According to PBEsol ΔSCF on r2SCAN+rVV10 geometries, a C atom (in C6H19N3OTa; bonded to 3 H and N; one of 6 alike) of the adsorbed product of the step O-Ta(NMe2)4* + H2O → O-Ta(NMe2)3(OH)* + HNMe2 (earlier: Ta(NMe2)5 binds at O-H and loses NMe2 as HNMe2) on monoclinic HfO2(-111) hydroxylated to 2.3 bridged and 2.3 terminal OH groups/nm² (surface coverage 0.76 nm⁻²) (remark: its lab check passed, but had no case like this; the product may have lower forms) has a C 1s binding energy (referenced to the vacuum level of the adsorbate-free surface, calibrated to one measured line) of 290.44 eV.